Task: estimate the r2SCAN on HSE06 geometries result for C on Si's site next to interstitial Co in diamond cubic Si (Fd-3m) (charge 0, spin 1/2, about C2v symmetry, nucleus: Si with 1 C at 1.99 Å, 1 Co at 2.37 Å and 3 Si at 2.44 to 2.46 Å, 2.37 Å from the atom with the most spin, mean of 2 alike) (remark: the isotropic part lacks core polarization).
Answer: isotropic hyperfine interaction with the ²⁹Si nucleus -4.28 MHz and axial component b of the ²⁹Si hyperfine tensor (A∥ = a + 2b) -6.07 MHz

Q: What does DD-PBE0 on HSE06 geometries give for substitutional B on the Si site in 3C-SiC (F4̄3m, cubic) (3C polytype, charge 0, spin 1/2, about C3v symmetry, nucleus: Si with 4 C at 1.86 to 1.90 Å, 1.86 Å from the atom with the most spin, mean of 3 alike) (remark: the isotropic part lacks core polarization)?
A: The isotropic hyperfine interaction with the ²⁹Si nucleus is 24.1 MHz and the axial component b of the ²⁹Si hyperfine tensor (A∥ = a + 2b) is 0.54 MHz.

Q: What does DD-PBE0 on HSE06 geometries give for a defect pair of substitutional P on the Si site and a vacant N site in β-Si₃N₄ (charge -3, spin 1/2, on the N site with 3 Si at a mean 1.74 Å, about Cs symmetry, nucleus: Si with 4 N at 1.72 to 1.74 Å, 4.52 Å from the atom with the most spin, mean of 2 alike) (remark: its atoms moved far from the named sites; the isotropic part lacks core polarization)?
A: The isotropic hyperfine interaction with the ²⁹Si nucleus is -15.3 MHz and the axial component b of the ²⁹Si hyperfine tensor (A∥ = a + 2b) is -1.12 MHz.

Task: estimate the PBEsol on HSE06 geometries result for a defect pair of substitutional Al on the Si site and substitutional Al on the Si site in alpha-quartz SiO₂ (charge -1, spin 1/2, about C1 symmetry, nucleus: Si with 4 O at 1.58 to 1.62 Å, 3.47 Å from the atom with the most spin) (remark: the isotropic part lacks core polarization).
Answer: isotropic hyperfine interaction with the ²⁹Si nucleus 1.64 MHz and axial component b of the ²⁹Si hyperfine tensor (A∥ = a + 2b) -0.30 MHz